DFT results

1. GaAgTeSe (I2_12_12_1, #24): HSE06 + SOC carrier concentration n = p in the undoped material at 600 K 1.1e+14 per cm³, carrier concentration n = p in the undoped material at 900 K 1.2e+16 per cm³
2. Sn3SrSe4 (Pm, #6): HSE06 + SOC carrier concentration n = p in the undoped material at 600 K 7.8e+15 per cm³, carrier concentration n = p in the undoped material at 900 K 2.6e+17 per cm³
3. silver orthosilicate (P4_2/n, #86): r2SCAN + SOC (remark: The undoped crystal's own electrons and holes change the coefficient by 10 μV/K or more up to 10¹⁸ per cm³ at 900 K, and the second set's often at heavier doping and lower temperature too. Those values hang on the gap, and on giving electrons and holes the same relaxation time. r2SCAN usually makes a gap too narrow. HSE06 gives these bands a gap of 1.84 eV) carrier concentration n = p in the undoped material at 600 K 1e+16 per cm³, carrier concentration n = p in the undoped material at 900 K 4.8e+17 per cm³
4. GaCuSeS (Cc, #9): HSE06 + SOC carrier concentration n = p in the undoped material at 900 K 5.7e+14 per cm³
5. Sn2Cd2SbAs3 (C2, #5): r2SCAN + SOC (remark: The undoped crystal's own electrons and holes change the coefficient by 10 μV/K or more up to 10¹⁹ per cm³ at 300 K, up to 10¹⁹ at 600 K and up to 10²⁰ at 900 K, and the second set's often at heavier doping and lower temperature too. Those values, of which some even have their sign reversed, hang on the gap, and on giving electrons and holes the same relaxation time. r2SCAN usually makes a gap too narrow. HSE06 gives these bands a gap of 0.11 eV) carrier concentration n = p in the undoped material at 300 K 5.7e+17 per cm³, carrier concentration n = p in the undoped material at 600 K 2.4e+18 per cm³, carrier concentration n = p in the undoped material at 900 K 6.2e+18 per cm³
6. Bi3O3S (R-3, #148): HSE06 + SOC carrier concentration n = p in the undoped material at 300 K 4.6e+20 per cm³, carrier concentration n = p in the undoped material at 600 K 6.1e+20 per cm³, carrier concentration n = p in the undoped material at 900 K 7.9e+20 per cm³
7. CaCd2As2 (P-3m1): HSE06 + SOC carrier concentration n = p in the undoped material at 600 K 1.7e+15 per cm³, carrier concentration n = p in the undoped material at 900 K 6.7e+16 per cm³
8. RuPSe (P21/c): r2SCAN + SOC (remark: The undoped crystal's own electrons and holes change the coefficient by 10 μV/K or more up to 10¹⁹ per cm³ at 600 K and up to 10²⁰ at 900 K, and the second set's often at heavier doping and lower temperature too. Those values hang on the gap, and on giving electrons and holes the same relaxation time. r2SCAN usually makes a gap too narrow. HSE06 gives these bands a gap of 0.81 eV) carrier concentration n = p in the undoped material at 300 K 5.3e+16 per cm³, carrier concentration n = p in the undoped material at 600 K 4.1e+18 per cm³, carrier concentration n = p in the undoped material at 900 K 2.5e+19 per cm³
9. CdAg2SiTe4 (I-42m, #121): HSE06 + SOC carrier concentration n = p in the undoped material at 600 K 1.5e+15 per cm³, carrier concentration n = p in the undoped material at 900 K 7.2e+16 per cm³
10. ordered Sn0.8Ge0.2Te (I4, #79): r2SCAN + SOC (remark: The undoped crystal's own electrons and holes change the coefficient by 10 μV/K or more up to 10¹⁹ per cm³ at 600 K and up to 10²⁰ at 900 K, and the second set's often at heavier doping and lower temperature too. Those values hang on the gap, and on giving electrons and holes the same relaxation time. r2SCAN usually makes a gap too narrow. HSE06 gives these bands a gap of 0.35 eV) carrier concentration n = p in the undoped material at 300 K 6.2e+16 per cm³, carrier concentration n = p in the undoped material at 600 K 2.6e+18 per cm³, carrier concentration n = p in the undoped material at 900 K 1.5e+19 per cm³
11. AgAlP2Se6 (C2): r2SCAN + SOC carrier concentration n = p in the undoped material at 900 K 8.2e+15 per cm³
12. Cu3Au-type PbPt3: r2SCAN + SOC (remark: The undoped crystal's own electrons and holes change the coefficient by 10 μV/K or more up to 10²¹ per cm³ at 300 K, up to 10²¹ at 600 K and up to 10²¹ at 900 K, and the second set's often at heavier doping and lower temperature too. Those values hang on the overlap, and on giving electrons and holes the same relaxation time. HSE06 gives these bands no gap) carrier concentration n = p in the undoped material at 300 K 7.8e+20 per cm³, carrier concentration n = p in the undoped material at 600 K 9.1e+20 per cm³, carrier concentration n = p in the undoped material at 900 K 1.1e+21 per cm³
13. In3AsSe3 (Pmn21): r2SCAN + SOC (remark: The undoped crystal's own electrons and holes change the coefficient by 10 μV/K or more up to 10¹⁸ per cm³ at 600 K and up to 10¹⁹ at 900 K, and the second set's often at heavier doping and lower temperature too. Those values, of which some even have their sign reversed, hang on the gap, and on giving electrons and holes the same relaxation time. r2SCAN usually makes a gap too narrow. HSE06 gives these bands a gap of 1.01 eV) carrier concentration n = p in the undoped material at 300 K 1.8e+14 per cm³, carrier concentration n = p in the undoped material at 600 K 1.1e+17 per cm³, carrier concentration n = p in the undoped material at 900 K 1.2e+18 per cm³
14. SnZnCu2TeSe3 (Cm, #8): r2SCAN + SOC (remark: The undoped crystal's own electrons and holes change the coefficient by 10 μV/K or more up to 10¹⁹ per cm³ at 300 K, up to 10²⁰ at 600 K and up to 10²⁰ at 900 K, and the second set's often at heavier doping and lower temperature too. Those values, of which some even have their sign reversed, hang on the overlap, and on giving electrons and holes the same relaxation time. r2SCAN can close a real gap. HSE06 gives these bands a gap of 0.48 eV) carrier concentration n = p in the undoped material at 300 K 5.6e+18 per cm³, carrier concentration n = p in the undoped material at 600 K 2e+19 per cm³, carrier concentration n = p in the undoped material at 900 K 4.8e+19 per cm³
15. Ag3AsS4 (P-43n): HSE06 + SOC carrier concentration n = p in the undoped material at 900 K 1.7e+16 per cm³
16. TmIr3B2 (P6/mmm): r2SCAN + SOC (remark: The undoped crystal's own electrons and holes change the coefficient by 10 μV/K or more up to 10²¹ per cm³ at 300 K, up to 10²¹ at 600 K and up to 10²¹ at 900 K, and the second set's often at heavier doping and lower temperature too. Those values, of which some even have their sign reversed, hang on the overlap, and on giving electrons and holes the same relaxation time. r2SCAN can close a real gap. In the DFT code and without spin-orbit coupling, HSE06 gives these bands no gap) carrier concentration n = p in the undoped material at 300 K 2.5e+21 per cm³, carrier concentration n = p in the undoped material at 600 K 2.6e+21 per cm³, carrier concentration n = p in the undoped material at 900 K 2.8e+21 per cm³
17. C14H6AgN7O3 (Cm, #8): r2SCAN + SOC carrier concentration n = p in the undoped material at 900 K 6.1e+16 per cm³
18. AlSiTe (R-3m, #166): HSE06 + SOC carrier concentration n = p in the undoped material at 900 K 1.3e+16 per cm³
19. tetragonal palladium monosulfide: HSE06 + SOC carrier concentration n = p in the undoped material at 600 K 2.4e+16 per cm³, carrier concentration n = p in the undoped material at 900 K 7.9e+17 per cm³
20. tantalum(IV) oxide (I4_1/a, #88): HSE06 + SOC carrier concentration n = p in the undoped material at 600 K 9.7e+15 per cm³, carrier concentration n = p in the undoped material at 900 K 5.8e+17 per cm³
21. In2GeSe (I-42d): r2SCAN + SOC (remark: The undoped crystal's own electrons and holes change the coefficient by 10 μV/K or more up to 10¹⁸ per cm³ at 300 K, up to 10¹⁹ at 600 K and up to 10²⁰ at 900 K, and the second set's often at heavier doping and lower temperature too. Those values, of which some even have their sign reversed, hang on the gap, and on giving electrons and holes the same relaxation time. r2SCAN usually makes a gap too narrow. HSE06 gives these bands a gap of 0.43 eV) carrier concentration n = p in the undoped material at 300 K 6.5e+16 per cm³, carrier concentration n = p in the undoped material at 600 K 9.9e+17 per cm³, carrier concentration n = p in the undoped material at 900 K 3.7e+18 per cm³
22. ZnSr2SbP (Cmc2_1, #36): r2SCAN + SOC (remark: The undoped crystal's own electrons and holes change the coefficient by 10 μV/K or more up to 10¹⁸ per cm³ at 600 K and up to 10¹⁹ at 900 K, and the second set's often at heavier doping and lower temperature too. Those values hang on the gap, and on giving electrons and holes the same relaxation time. r2SCAN usually makes a gap too narrow. HSE06 gives these bands a gap of 0.62 eV) carrier concentration n = p in the undoped material at 300 K 1.2e+16 per cm³, carrier concentration n = p in the undoped material at 600 K 1.1e+18 per cm³, carrier concentration n = p in the undoped material at 900 K 6.1e+18 per cm³
23. AgLa5Se8 (I-4, #82): r2SCAN + SOC carrier concentration n = p in the undoped material at 900 K 6.3e+15 per cm³
24. zinc-blende GaSb (F-43m): HSE06 + SOC carrier concentration n = p in the undoped material at 600 K 1.3e+16 per cm³, carrier concentration n = p in the undoped material at 900 K 3.1e+17 per cm³
25. AlRuCoTi (F-43m, #216): HSE06 + SOC carrier concentration n = p in the undoped material at 600 K 8.1e+16 per cm³, carrier concentration n = p in the undoped material at 900 K 2.1e+18 per cm³
26. Rh5Mg2GeB2 (P4/mbm, #127): r2SCAN + SOC (remark: The undoped crystal's own electrons and holes change the coefficient by 10 μV/K or more up to 10²⁰ per cm³ at 300 K, up to 10²⁰ at 600 K and up to 10²¹ at 900 K, and the second set's often at heavier doping and lower temperature too. Those values hang on the overlap, and on giving electrons and holes the same relaxation time. r2SCAN can close a real gap) carrier concentration n = p in the undoped material at 300 K 3.9e+21 per cm³, carrier concentration n = p in the undoped material at 600 K 3.9e+21 per cm³, carrier concentration n = p in the undoped material at 900 K 4e+21 per cm³
27. BiTe2 (C2/m): r2SCAN + SOC (remark: The undoped crystal's own electrons and holes change the coefficient by 10 μV/K or more up to 10¹⁹ per cm³ at 300 K, up to 10¹⁹ at 600 K and up to 10²⁰ at 900 K, and the second set's often at heavier doping and lower temperature too. Those values hang on the gap, and on giving electrons and holes the same relaxation time. r2SCAN usually makes a gap too narrow. HSE06 gives these bands a gap of 0.15 eV) carrier concentration n = p in the undoped material at 300 K 1.1e+18 per cm³, carrier concentration n = p in the undoped material at 600 K 8.6e+18 per cm³, carrier concentration n = p in the undoped material at 900 K 3.3e+19 per cm³
28. La4Te3S4 (C2/m, #12): r2SCAN + SOC carrier concentration n = p in the undoped material at 900 K 3.4e+15 per cm³
29. In3ZnAsSe4 (P1, #1): HSE06 + SOC carrier concentration n = p in the undoped material at 900 K 1.3e+15 per cm³
30. PtSrGe (P2_13, #198): r2SCAN + SOC (remark: The undoped crystal's own electrons and holes change the coefficient by 10 μV/K or more up to 10²¹ per cm³ at 300 K, up to 10²¹ at 600 K and up to 10²¹ at 900 K, and the second set's often at heavier doping and lower temperature too. Those values hang on the overlap, and on giving electrons and holes the same relaxation time. HSE06 gives these bands no gap) carrier concentration n = p in the undoped material at 300 K 1.2e+21 per cm³, carrier concentration n = p in the undoped material at 600 K 1.2e+21 per cm³, carrier concentration n = p in the undoped material at 900 K 1.2e+21 per cm³
31. NiY6Br10 (P-1, #2): r2SCAN + SOC (remark: The undoped crystal's own electrons and holes change the coefficient by 10 μV/K or more up to 10¹⁹ per cm³ at 600 K and up to 10²⁰ at 900 K, and the second set's often at heavier doping and lower temperature too. Those values, of which some even have their sign reversed, hang on the gap, and on giving electrons and holes the same relaxation time. r2SCAN usually makes a gap too narrow. HSE06 gives these bands a gap of 0.86 eV) carrier concentration n = p in the undoped material at 300 K 7.7e+14 per cm³, carrier concentration n = p in the undoped material at 600 K 8.4e+17 per cm³, carrier concentration n = p in the undoped material at 900 K 1.2e+19 per cm³
32. trizinc dinitride (Ia-3, #206): HSE06 + SOC carrier concentration n = p in the undoped material at 600 K 3.3e+15 per cm³, carrier concentration n = p in the undoped material at 900 K 1.3e+17 per cm³